formula & symmetry & case & functional & result & experiment \\
\hline
Ta5NbMo6 & Immm & (001) surface, 13.5 Å film & DFT-PBEsol & D(E) averaged from about 0.2 eV below to about 0.2 eV above EF 0.828 states/eV per atom & - \\
Hf3CSb & Cmcm, No. 63 & O_C center, sublattice concentration 1/6 & SevenNet-l3i5 (machine-learned potential) & substitutional energy -2.5 eV & - \\
RuAl2 & I4/mmm, No. 139 & (001)-oriented surface, 12.6 Å thick layer & MACE-MPA-0 (machine-learned potential) & surface energy γ 1.6 J m⁻² & - \\
RhCo3N & Pm-3m, No. 221 & C_N center, sublattice concentration 1/8 & PBEsol+DMFT & maximum dynamically screened moment of a d shell in the paramagnetic state 0.840 Bohr magnetons; largest instantaneous d-shell moment m_inst 1.647 Bohr magnetons & - \\
Y5PdTe4 & I4/m & - & PET-MAD-S 1.6 (machine-learned potential) & minimum optical phonon frequency ω_min at the Γ point (imaginary modes negative) 48.97 cm⁻¹ & - \\
Ru2CoNi2Al3 & R3m, No. 160 & neutral V_Ru center (14-fold site), 32-site supercell & N12 & D(E) averaged from about 0.4 eV below to about 0.4 eV above EF 0.814 states/eV per atom; spin polarization ratio near the Fermi energy -36.61 %; net spin magnetization integrated over the cell 8.238 Bohr magnetons; highest spin moment of any atom 1.488 Bohr magnetons & - \\
MgZn5S5Te & P3m1 & As substituting for S (site 5 of 5), 1 in 15 & r2SCAN+D4 & calculated largest gap near EF 1.512 eV; calculated HOMO-LUMO energy gap ΔEHL 0.000 eV & - \\
Cd4SnS4Se & Cm, No. 8 & neutral V_Cd center (site 4 of 4), 30-site supercell, all Δμ = 0 relative to the elemental phases & DFT (r2SCAN) & E_form 1.3 eV & - \\
Pd2Bi & Cmc21, No. 36 & (010)-oriented surface, 18.2 Å thick layer & HSE03 & calculated Eg 0.0 eV & bulk Pd2Bi (B8_1, P63/mmc): band gap = 0 eV (a metal, no gap) \\
Pd3Ag & Cmmm, No. 65 & neutral N_i center, 32-atom supercell, Ag-rich conditions & DFT (r2SCAN) & E_form 1.3 eV & - \\
ScInN2 & P3m1, No. 156 & Al_Sc center (site 2 of 2), sublattice concentration 1/8 & GW (G₀W₀@HSE06) & calculated largest gap near EF 2.225 eV; calculated HOMO-LUMO energy gap ΔEHL 2.225 eV & - \\
IrCoGa2 & P4/mmm, No. 123 & Cu_Co center, sublattice concentration 1/8 & DFT-PBEsol & D(E) averaged from about 0.4 eV below to about 0.4 eV above EF 0.441 states/eV per atom; highest spin moment of any atom 0.000 Bohr magnetons & - \\
ZrMoS2Te2 & Cm, No. 8 & - & r2SCAN+D3(BJ) & formation energy from the elements -0.9 eV atom⁻¹ & - \\
PtAu3 & Pmm2 & - & DFT (LDA) & D(E) averaged from about 0.4 eV below to about 0.4 eV above EF 0.452 states/eV per atom & - \\
Sc4BBi2 & I4/mmm, No. 139 & Si_Bi center, sublattice concentration 1/10 & DFT-PBEsol & D(E) averaged from about 0.4 eV below to about 0.4 eV above EF 0.585 states/eV per atom & - \\
Sc5GeS5 & - & thin film exposing the (100) face, slab thickness of about 11 Å, surface indexed in the ordered cell & r2SCAN-L & calculated Eg 0.0 eV & - \\